Computed values

Formula & Symmetry & Case & Functional & Result \\
\hline
Ru2Si3 & P63/mmc & - & HSE06 & lowest zone-centre optic mode frequency (negative when imaginary) 91.33 cm-1 \\
In2Ba3O6 & I4/mmm & - & HSE12 & lowest zone-centre optic mode frequency (negative when imaginary) 59.17 cm-1 \\
WTiTa & Imma & on the lattice of ZrTiW & HSE06 & near-Fermi-level density of states (DOS, window half-width ≈ 0.2 eV) 0.754 states/eV per atom \\
Ir2YMgGe2 & P-3m1 & - & r2SCAN & computed band gap Eg 0.0 eV \\